an O vacancy near the interface of amorphous HfO2 on amorphous In3GaZn2O8, 6.6 Å into the amorphous In3GaZn2O8 from interface 2, at a site bonded to 1 Ga + 1 In + 1 Zn
functional: TASK
remark: one site in one model; a metastable level in HSE06; the glass itself may hold the carrier; the defect moves or rebonds away from this site; a nearby site is lower; a lower state of another sort isn't counted; the same calculation in HSE06 missed its lab check
ε(+1/0) − E_VBM, a-In₃GaZn₂O₈: 0.52 eV

an O vacancy with added N near the interface of amorphous Al2O3 on amorphous In3GaZn2O8, 0.4 Å into the amorphous Al2O3 from interface 1
functional: HISS
remark: one site in one model; a metastable level in HSE06; the same calculation in HSE06 missed its lab check
ε(+1/0) − E_VBM, a-In₃GaZn₂O₈: 1.93 eV
ε(0/-1) − E_VBM, a-In₃GaZn₂O₈: 2.09 eV